| compound | system | theory | remark | result |
|---|---|---|---|---|
| V_O–N complex near the a-Al2O3/a-In3GaZn2O8 interface | 6.7 Å into the amorphous In3GaZn2O8 from interface 2 | HSE06 | one site in one model; one charge is only metastable; the glass itself may hold the carrier; includes a wider rearrangement of the stack; this method missed its lab check | thermodynamic transition level ε(+1/0) relative to the valence band maximum of amorphous In3GaZn2O8 2.67 eV |
| an O vacancy near the interface of amorphous HfO2 on amorphous In3GaZn2O8 | 5.5 Å into the amorphous In3GaZn2O8 from interface 2, at a site bonded to 1 Ga + 1 In + 1 Zn | HSE06 | one site in one model; a metastable level; the glass itself may hold the carrier; this method missed its lab check | thermodynamic transition level ε(+1/0) relative to the valence band maximum of amorphous In3GaZn2O8 2.23 eV; E_c − E(+1/0), amorphous In3GaZn2O8 0.03 eV; thermodynamic transition level ε(+1/0) relative to the valence band maximum of amorphous HfO2 2.41 eV; E_c − E(+1/0), amorphous HfO2 3.14 eV |